Simulation summary

Q: What does r2SCAN+rVV10 with HSE06 band edges give for N replacing O (NO) in Au2 O7 Se2 (Pba2, No. 32) (Wyck. 4c, x/a = 0.12, y/b = 0.62, z/c = 0.36)?
A: The zero phonon line (hole capture at charge -1) is 1.98 eV, the relaxation energy (hole capture at charge -1) is 0.47 eV, the mean phonon energy (hole capture at charge -1) is 61 meV, the lower bound on the Huang Rhys factor (hole capture at charge -1) is 7.8, the classical barrier to nonradiative capture (hole capture at charge -1) is 1.20 eV and the emission peak if radiative (hole capture at charge -1) is 1.51 eV.

Task: estimate the r²SCAN result for a marcasite-type cobalt diselenide(110) slab (terminated by a half layer of Se over Se and, on the other side, terminated by a half layer of Se over Se and 2 Co).
Answer: mean surface energy 0.64 J/m² and mean tensile surface stress averaged over directions 2.9 N/m

Q: What does r²SCAN give for a neutral Ga vacancy (VGa) in Ba1 F1 Ga1 O4 Sr2 (I4/mcm, No. 140) (Ga-rich chemical potentials)?
A: The formation energy is 8.46 eV.

Task: estimate the r2SCAN with HSE06 band edges result for an O vacancy (Vac_O) in hafnium pyrovanadate (Pa-3, No. 205) (Wyckoff position 24d at (0.06, 0.7, 0.41)) (remark: further charges may be stable).
Answer: unpaired electrons (charge +2) 0.00 and unpaired electrons (charge +1) 1

Task: estimate the r2SCAN with HSE06 band edges result for F on O's site in Mg3TeO6 (R3) (site 9b at 0.05 0.37 0.28).
Answer: zero phonon line (hole capture at charge 0) 3.84 eV, relaxation energy (hole capture at charge 0) 1.57 eV, mean phonon energy (hole capture at charge 0) 66 meV, lower bound on the Huang Rhys factor (hole capture at charge 0) 23.6, classical barrier to nonradiative capture (hole capture at charge 0) 0.83 eV and emission peak if radiative (hole capture at charge 0) 2.27 eV

Q: What does r2SCAN with HSE06 band edges give for a Cu antisite on the Al site (CuAl) in Al3 Cu1 P2 Se2 (P-4m2, No. 115) (Wyckoff position 1d (0, 0, 0.5), growth conditions most favorable for the defect) (remark: further charges may be stable)?
A: The formation energy with Fermi level in mid gap is 0.83 eV.

Task: estimate the r²SCAN result for a Ca2 Mg1 O3(21-32) slab (P-3m1, No. 164) (terminated by Ca2 Mg1 O3 over Ca2 Mg1 O3, from the bulk band edges).
Answer: ionization potential 4.53 eV

Task: estimate the HSE result for an O–O defect pair (O_i–O_i) in beta-gallium oxide (remark: shallow levels aren't counted).
Answer: highest stable charge 2 e

Q: What does r²SCAN give for a cubic BaMoO3(100) slab (terminated by BaO over MoO2 and, on the other side, terminated by MoO2 over BaO)?
A: The mean surface energy is 1.28 J/m² and the mean tensile surface stress averaged over directions is 3.1 N/m.

Task: estimate the RPA+ on HSE06's orbitals result for interstitial N diffusion in polar orthorhombic hafnium oxide (triply negative) (remark: r2SCAN's barrier changed by -0.35 eV from the smaller supercell to the larger, so it may not be converged in the cell's size; r2SCAN's value in the smaller cell, where this and the later corrections are taken, differs from the larger cell's by 0.34 eV; this method missed its lab check).
Answer: migration barrier (along [0 0 1]) 1.31 eV

Q: What does HSE give for O vacancy in SrIn2O4 (Pnma) (site 4c at 0.48 0.25 0.28) (remark: further charges may be stable)?
A: The emission width at 300 K (hole capture at charge +1) is 0.57 eV.

Q: What does r²SCAN give for a Cu1 Hf1 S4 Y1(001) slab (Imma, No. 74) (terminated by Cu over 2 S and, on the other side, terminated by Hf2S4 over Cu)?
A: The mean surface energy is 0.66 J/m², the filled surface states above valence top is 0.33 eV and the mean tensile surface stress averaged over directions is -0.6 N/m.

Q: What does r²SCAN give for an Al1 H1 O4 Si1(10-2) slab (P21/c, No. 14) (terminated by O over O and SiH, from the bulk band edges)?
A: The ionization potential is 8.54 eV.

Task: estimate the r²SCAN result for a Bi1 Hf2 In1 Pd2(110) slab (I-42d, No. 122) (terminated by Bi1 Hf2 In1 Pd2 over Bi1 Hf2 In1 Pd2, from the bulk band edges).
Answer: ionization potential 4.36 eV

Task: estimate the r²SCAN result for an Ag1 Cr1 F7(010) slab (Pnma, No. 62) (terminated by 2 F over AgCrF3, from the bulk band edges).
Answer: ionization potential 8.29 eV

Q: What does r²SCAN give for an Al2 Ca1 Zn2(101) slab (I4/mmm, No. 139) (terminated by a half layer of Ca over Al)?
A: The tensile surface stress averaged over directions is 0.4 N/m.

Q: What does HSE give for an As3 Ba5(10-11) slab (P63/mcm, No. 193) (terminated by BaAs over Ba, from the bulk band edges)?
A: The ionization potential is 2.74 eV.

Q: What does r2SCAN+rVV10 give for a random alloy of Pt0.857Po0.143S2 (P-3m1)?
A: The volume is 20.0 Å³/atom.

Q: What does r2SCAN with HSE06 band edges give for Zn vacancy in BaZnF4 (Cmc21) (remark: further charges may be stable)?
A: The transition level above valence band (-1/-2) is 2.29 eV and the transition level below conduction band (-1/-2) is 4.85 eV.

Task: estimate the r2SCAN+U result for a Ba2 F1 Fe1 O3(102) slab (P4/nmm, No. 129) (terminated by a half layer of O over Fe, a half layer of Ba, O, a half layer of O and F).
Answer: surface energy 0.84 J/m2

Task: estimate the HSE result for F replacing S (FS) in Hg1 Mg3 S4 (P-43m, No. 215).
Answer: transition level above valence band (+1/-1) 2.39 eV and transition level below conduction band (+1/-1) 0.59 eV

Q: What does r²SCAN give for an oxygen divacancy (VO–VO) in alpha-quartz silica (P3221, No. 154) (remark: v_O–v_O(+4) may not be converged; v_O–v_O(+2) may not be converged)?
A: The transition level above valence band (+4/+2) is 1.43 eV.

Task: estimate the HSE result for a Mg vacancy (VMg) in clinoenstatite (magnesium metasilicate) (4e Wyckoff site, (x, y, z) = (0.24, 0.01, 0.46)).
Answer: transition level above valence band (-1/-2) 1.84 eV and transition level below conduction band (-1/-2) 4.89 eV

Task: estimate the r²SCAN result for interstitial W diffusion in bixbyite scandium oxide (net charge +6) (remark: r2SCAN's barrier changed by -1.05 eV from the smaller supercell to the larger, so it may not be converged in the cell's size; In r2SCAN a form with the displaced host atom further from the guest, or the host further rearranged, lies up to 1.3 eV below the lowest compact form).
Answer: migration barrier (in all three dimensions) 2.49 eV

Q: What does r²SCAN give for an Al1 Fe4 Si2 V1(0001) slab (R-3m, No. 166) (terminated by Fe over Si, from the bulk band edges)?
A: The ionization potential is 3.74 eV.

Task: estimate the r²SCAN result for an O12 Si5 Tl4(11-1) slab (C2/c, No. 15) (terminated by Tl (out of TlSi) over O, O, 2 O, Si (out of TlSi) and Tl, from the bulk band edges).
Answer: ionization potential 5.88 eV

Task: estimate the HSE result for a Ba1 O17 Si5 Y4(100) slab (P21/m, No. 11) (terminated by 2 O over Y2O7, from the bulk band edges).
Answer: electron affinity 0.98 eV

Q: What does r²SCAN give for a fluorite-type copper dialuminide(100) slab (terminated by a half layer of Cu over 2 Al)?
A: The tensile surface stress averaged over directions is 0.3 N/m.

Task: estimate the r2SCAN with HSE06 band edges result for Te replacing Sb (TeSb) in monoclinic sodium antimony disulfide (C2/c, No. 15).
Answer: zero phonon line (hole capture at charge 0) 0.79 eV, relaxation energy (hole capture at charge 0) 0.76 eV, mean phonon energy (hole capture at charge 0) 19 meV, lower bound on the Huang Rhys factor (hole capture at charge 0) 40.0 and classical barrier to nonradiative capture (hole capture at charge 0) 0.00 eV

Task: estimate the r²SCAN result for LT-zirconium molybdate.
Answer: nearest neighbours (Mo–O) 1.69 Å and nearest neighbours (Zr–O) 2.05 Å

Q: What does r²SCAN give for a Ru1 Y2 Zn4(100) slab (P4/nmm, No. 129) (terminated by 2 Zn over Y2Ru)?
A: The outer atoms move out from slab middle (Zn) is 0.02 Å.

Task: estimate the r2SCAN+rVV10 with HSE06 band edges result for a Sn vacancy (VSn) in Cu2 Hg1 Sn1 Te4 (I-42m, No. 121) (at the allowed chemical potentials that minimize its formation energy) (remark: further charges may be stable).
Answer: formation energy with Fermi level at valence band top (charge -4) 4.23 eV